Computed values

Calculations on C6H12O6Re2S2 in P-1 (at 4 GPa) with DFT-HSE06 yield a theoretical bandgap energy of 3.0 eV.

With DFT-PBEsol, we obtain for Br2Cl2CrRb2 in I4/mmm a formation energy of -1.5 eV per atom.